At the binary-encounter-Bethe (BEB) theory on G0W0 levels//ωB97X-D3(BJ) level, gaseous BaI2 (name: barium diiodide) (remark: not checked against measurements; too low, as an outer core shell is left out) shows a total electron impact ionisation cross-section at 70 eV of 16.6 Å², a total electron impact ionisation cross-section at 100 eV of 14.6 Å², a total electron impact ionisation cross-section at 200 eV of 10.1 Å², a total electron impact ionisation cross-section at 500 eV of 5.38 Å² and a total electron impact ionisation cross-section at 1000 eV of 3.12 Å².
At the RPBE on rescaled r²SCAN geometries level, a freestanding 1.15-nm-diameter nanowire oriented along the [100] direction of PtAl$_{2}$ (Fm$\bar{3}$m, #225) (modeled as a periodic Al$_{24}$Pt$_{12}$ cell of 36 atoms) (remark: this method missed its lab check on elements' work functions; partly reconstructed from the ideal cut) shows an electron work function of 4.09 eV.
According to HSE06, a defect pair of La at the Zr position and Ti at the Zr position (LaZr–TiZr) in monoclinic ZrO$_{2}$ (charge -2, spin 1/2, about C1 symmetry, nucleus: Ti with 7 O at 1.92 to 2.66 Å, part of the defect and with the most spin) (remark: not checked against measurements) has a C$_{Q}$(⁴⁷Ti) of -56.1 MHz and a η$_{EFG}$ of 0.44.
According to HSE06//r²SCAN+rVV10, the reaction O(surface) + Cl2(g) → 2 Cl(surface) + 1/2 O2(g) on Cl-substituted m-WO$_{3}$(001), initially bare, with 0.9 O per nm² removed and 2 Cl added for each (1.08 nm² surface cell) (remark: not checked against measurements) has a mean energy change of the reaction on going from zero to this coverage of 0.77 eV.